## Sc2S3 (C2/c)
r2SCAN results
mean Bader charge on scandium atoms: 1.88 e
mean Bader charge on sulfur atoms: -1.25 e

## rhombohedral BiCZr2 (R3m)
r2SCAN results
mean Bader charge on zirconium atoms: 1.58 e
mean Bader charge on carbon atoms: -2.23 e
mean Bader charge on bismuth atoms: -0.93 e

## rhombohedral F6HgK4 (R-3c)
r2SCAN results
mean Bader charge on potassium atoms: 0.89 e
mean Bader charge on mercury atoms: 1.22 e
mean Bader charge on fluorine atoms: -0.80 e

## rhombohedral Ag3Te8Y3Zr (R-3m)
r²SCAN+rVV10 results
mean Bader charge on silver atoms: 0.32 e
mean Bader charge on yttrium atoms: 1.84 e
mean Bader charge on zirconium atoms: 1.86 e
mean Bader charge on tellurium atoms: -1.04 e

## Sc2Pt2Ge3 (Cmcm)
r2SCAN results
mean Bader charge on scandium atoms: 1.58 e
mean Bader charge on platinum atoms: -1.01 e
mean Bader charge on germanium atoms: -0.38 e

## Am3SbO7 (P-1)
r2SCAN results
mean Bader charge on americium atoms: 2.08 e
mean Bader charge on antimony atoms: 3.02 e
mean Bader charge on oxygen atoms: -1.32 e

## tetragonal AlClH4Na2O4 (P4/nmm)
r2SCAN results
mean Bader charge on sodium atoms: 0.89 e
mean Bader charge on aluminum atoms: 2.56 e
mean Bader charge on oxygen atoms: -1.45 e
mean Bader charge on hydrogen atoms: 0.57 e
mean Bader charge on chlorine atoms: -0.81 e

## CsRbIn2Cl8 (I-4)
r²SCAN+rVV10 results
mean Bader charge on cesium atoms: 0.88 e
mean Bader charge on rubidium atoms: 0.88 e
mean Bader charge on indium atoms: 1.70 e
mean Bader charge on chlorine atoms: -0.65 e

## tetragonal NbSnV (I4mm)
r2SCAN results
mean Bader charge on niobium atoms: 0.20 e
mean Bader charge on vanadium atoms: 0.42 e
mean Bader charge on tin atoms: -0.62 e

## cubic Pd6PtZn (Fm-3m)
r2SCAN results
mean Bader charge on palladium atoms: -0.06 e
mean Bader charge on platinum atoms: -0.25 e
mean Bader charge on zinc atoms: 0.62 e

## tetragonal CuSiZr (I4/mmm)
r2SCAN results
mean Bader charge on zirconium atoms: 1.43 e
mean Bader charge on copper atoms: -0.32 e
mean Bader charge on silicon atoms: -1.11 e

## hexagonal HoNiP (P63/mmc)
r2SCAN results
mean Bader charge on holmium atoms: 1.69 e
mean Bader charge on nickel atoms: -0.47 e
mean Bader charge on phosphorus atoms: -1.23 e

## monoclinic Cs5FS2 (C2/c)
r²SCAN+rVV10 results
mean Bader charge on cesium atoms: 0.77 e
mean Bader charge on sulfur atoms: -1.48 e
mean Bader charge on fluorine atoms: -0.89 e

## InGaP2S8 (P222)
r²SCAN+rVV10 results
mean Bader charge on indium atoms: 1.36 e
mean Bader charge on gallium atoms: 1.35 e
mean Bader charge on phosphorus atoms: 1.44 e
mean Bader charge on sulfur atoms: -0.70 e

## hexagonal InN3Y4 (P63/mmc)
r2SCAN results
mean Bader charge on yttrium atoms: 1.81 e
mean Bader charge on indium atoms: -1.22 e
mean Bader charge on nitrogen atoms: -2.00 e

## monoclinic ordered In0.5Ga0.5F2 (C2/c)
r²SCAN+rVV10 results
mean Bader charge on indium atoms: 0.93 e
mean Bader charge on gallium atoms: 2.18 e
mean Bader charge on fluorine atoms: -0.78 e

## trigonal BiF6LiMn (P-31c)
r²SCAN+U results
mean Bader charge on lithium atoms: 0.92 e
mean Bader charge on bismuth atoms: 2.28 e
mean Bader charge on manganese atoms: 1.65 e
mean Bader charge on fluorine atoms: -0.81 e

## tetragonal MnPd9V2 (P4/mmm)
r2SCAN results
mean Bader charge on vanadium atoms: 1.29 e
mean Bader charge on manganese atoms: 0.95 e
mean Bader charge on palladium atoms: -0.39 e

## Ti6VGa (Amm2)
r2SCAN results
mean Bader charge on titanium atoms: 0.45 e
mean Bader charge on vanadium atoms: -1.00 e
mean Bader charge on gallium atoms: -1.68 e

## tetragonal Ge4IrRh3Y2 (P-4m2)
r2SCAN results
mean Bader charge on yttrium atoms: 1.78 e
mean Bader charge on rhodium atoms: -0.67 e
mean Bader charge on iridium atoms: -1.05 e
mean Bader charge on germanium atoms: -0.12 e

## orthorhombic InLiNa2Sb2 (Ibam)
r²SCAN+rVV10 results
mean Bader charge on sodium atoms: 0.83 e
mean Bader charge on lithium atoms: 0.86 e
mean Bader charge on indium atoms: 0.31 e
mean Bader charge on antimony atoms: -1.42 e

## FeMo2Te4 (P1)
r²SCAN+rVV10 results
mean Bader charge on iron atoms: 0.36 e
mean Bader charge on molybdenum atoms: 0.60 e
mean Bader charge on tellurium atoms: -0.39 e

## Mg2Pd3Ga2 (C2/m)
r2SCAN results
mean Bader charge on magnesium atoms: 1.59 e
mean Bader charge on palladium atoms: -1.26 e
mean Bader charge on gallium atoms: 0.30 e

## Gd5Mg3 (P4/mmm)
r2SCAN results
mean Bader charge on gadolinium atoms: 0.43 e
mean Bader charge on magnesium atoms: -0.70 e

## rhombohedral PSn2Te (R-3m)
r²SCAN+rVV10 results
mean Bader charge on tin atoms: 0.77 e
mean Bader charge on phosphorus atoms: -0.94 e
mean Bader charge on tellurium atoms: -0.60 e

## monoclinic Br2CeCl6Tl3 (P2/m)
r²SCAN+rVV10 results
mean Bader charge on thallium atoms: 0.81 e
mean Bader charge on cerium atoms: 2.20 e
mean Bader charge on bromine atoms: -0.46 e
mean Bader charge on chlorine atoms: -0.62 e

## Y7Pt3 (P63mc)
r2SCAN results
mean Bader charge on yttrium atoms: 1.20 e
mean Bader charge on platinum atoms: -2.81 e

## Y6GeSi2Te3 (C2/m)
r²SCAN+rVV10 results
mean Bader charge on yttrium atoms: 1.73 e
mean Bader charge on germanium atoms: -2.06 e
mean Bader charge on silicon atoms: -2.09 e
mean Bader charge on tellurium atoms: -1.38 e

## hexagonal AgAuZr (P-6m2)
r2SCAN results
mean Bader charge on zirconium atoms: 1.39 e
mean Bader charge on silver atoms: -0.43 e
mean Bader charge on gold atoms: -0.96 e

## hexagonal Ca3Mg2Pd3 (P63/mcm)
r2SCAN results
mean Bader charge on calcium atoms: 1.27 e
mean Bader charge on magnesium atoms: 1.42 e
mean Bader charge on palladium atoms: -2.22 e

## hexagonal CHfNbSn (P63mc)
r2SCAN results
mean Bader charge on hafnium atoms: 1.61 e
mean Bader charge on niobium atoms: 1.26 e
mean Bader charge on tin atoms: -0.82 e
mean Bader charge on carbon atoms: -2.06 e

## monoclinic AmCaMgNbO6 (Pc)
r2SCAN results
mean Bader charge on calcium atoms: 1.61 e
mean Bader charge on magnesium atoms: 1.76 e
mean Bader charge on americium atoms: 2.09 e
mean Bader charge on niobium atoms: 2.83 e
mean Bader charge on oxygen atoms: -1.38 e